Computed values

With r2SCAN on PBEsol geometries, we obtain for a-Co50Ti50 (rapid quench from the liquid, moments initialised ferromagnetically) (remark: this functional tends to overestimate metals' moments; a learned potential made the glass) a density of states at the Fermi level of 0.80 states/(eV atom).